Calculated properties

Formula  Symmetry  System  Functional  Remark  Result
(001) facet of θ-CuAl$_2$, Al-terminated, with adsorbed CH$_3$  -  simulation cell of 1.46 nm² in the surface plane  rev-vdW-DF2  at best metastable in rev-vdW-DF2; may be far too high, as forms that rebuild the surface were set aside  work function at an adsorbate density of 10.9 nm⁻² 4.63 eV; average QTAIM (Bader) charge per adsorbate at 10.9 nm⁻² -0.67 e
HZO  #65  W$_{i}$ center, chemical potentials referenced to the elemental phases  rev-vdW-DF2 with HSE06 band edges  a lower state may be missing; not checked against measurements  E$_{form}$ (E$_F$ at midgap) 2.84 eV; energetically most favorable charge state, Fermi level halfway between VBM and CBM 3 e
β-Si3N4(0001) with 6.0 OH and 6.0 NH per nm²  -  etch step (*N)2(*NH)SiF + HF(g) + NH3(g) → (*N)2SiF2···*NH2 + NH3(g) (HF adding across the Si-N back bond (to *NH), with NH3 as the proton's relay), 1.50 nm² cell  r2SCAN+rVV10  the surface is metastable, as it has a lower form  q$_{TS}$(Si) of the reacting atom (Bader) 3.28 e; q$_{TS}$(F) of the reacting atom (Bader) -0.87 e
amorphous SiO$_2$ surface carrying 4.1 × 10¹⁴ OH/cm²  -  band of the Si-H stretch of SiH bonded to two Cl and O (one mode per cell) at the reacting site after the step O-H* + SiHCl3 → O-SiHCl2* + HCl, lateral cell size 1.5 nm²  r2SCAN+rVV10  such values missed their lab check in r2SCAN+rVV10; one small patch, and a learned potential made the glass; the product may have lower forms  harmonic vibrational frequency 2324 cm^-1; Morse-corrected vibrational frequency 2248 cm^-1; harmonic frequency of the deuterated isotopologue (D replacing H) 1673 cm^-1
pair of neutral Mg and In atoms in vacuum  -  most stable electronic state found, E = 0 for the dissociated atoms  scalar-relativistic MP2  not checked against measurements  two-body interaction energy at 0.5 Å separation 1126.8 eV; two-body interaction energy at 0.6 Å separation 645.4 eV; two-body interaction energy at 0.7 Å separation 397.4 eV; two-body interaction energy at 0.8 Å separation 257.3 eV; two-body interaction energy at 0.9 Å separation 164.2 eV; two-body interaction energy at 1 Å separation 103.4 eV
non-crystalline Ta$_2$O$_5$ with 4.7 surface OH groups per square nanometer  -  reaction O-H* + MoO2Cl2 → O-MoO2Cl* + HCl at a full inhibitor layer of bis(dimethylamino)dimethylsilane (bound by SiMe2(NMe2)2 + H* → SiC4H12N* + C2H7N; 3.1 per nm²), less one molecule per cell,, 1.27 nm² slab cell, gas phase at 10 Pa  transition-state theory on rev-vdW-DF2//r2SCAN+rVV10  not checked against measurements; one patch of a glass that a learned potential made; the slab has a lower form; with estimated vibrations  Arrhenius activation energy for reaction from the adsorbed state (400 °C) 0.33 eV; log10 of the rate constant from the adsorbed state in s⁻¹ at 400 °C 9.4; log10(k$_{rev}$/s⁻¹) at 400 °C 10.5; base-10 logarithm of the reactive sticking coefficient, 400 °C -5.1
cubic zinc telluride  -  Cu$_{i}$ center  hybrid DFT (HSE06)  a lower state may be missing; the guest may have taken a host atom's site; a further charge may be stable; this method missed its lab check  q$_{min}$ (lowest stable charge state) -1 e
amorphous mixed oxide of indium, gallium and zinc in the atomic proportions 2:3:1  -  In atom (bonded to 5 O; to 6 O without the defect; 2.64 Å from the defect) at an O vacancy holding one H (charge +1; as H on metal; the missing O was bonded to 1 In, 2 Ga and 1 Zn; nearest metals Ga at 2.0 Å, Ga at 2.2 Å, Zn at 2.2 Å, In at 2.6 Å and Ga at 2.9 Å)  DFT (r2SCAN)  such values missed their lab check, which had only other elements; a learned potential made the glass; includes a lasting rearrangement of the glass  ¹¹⁵In quadrupolar coupling constant C_Q -167 MHz; quadrupolar asymmetry 0.79